Q: What does r2SCAN+rVV10 give for ErRb3S6Sm2 (C2/m, monoclinic)?
A: The E_f is -2.2 eV per atom.

Task: estimate the r²SCAN result for GaNiRh2Sc4 (R-3m, rhombohedral).
Answer: imaginary part of the interband dielectric function at 0.5 eV 74, imaginary part of the interband dielectric function at 0.75 eV 45, imaginary part of the interband dielectric function at 1 eV 22, imaginary part of the interband dielectric function at 1.25 eV 12, imaginary part of the interband dielectric function at 1.5 eV 8.1 and imaginary part of the interband dielectric function at 2 eV 6.5

Q: What does r2SCAN+rVV10 give for Pb2Se3Sr (Immm, orthorhombic)?
A: The E_f is -1.2 eV per atom.

Q: What does r2SCAN+rVV10 give for CsCmS4 (P4/nbm, tetragonal)?
A: The Cs 5p electron count per atom (filled states) is 6.0, the occupied Cs 5p band centre relative to the VBM is -8.83 eV, the number of electrons in occupied 6d states per curium atom is 2.0, the number of electrons in occupied 5f states per curium atom is 7.1, the center of gravity of occupied Cm 5f states relative to the valence band edge E_v is -2.89 eV and the S 3p electron count per atom (filled states) is 4.5.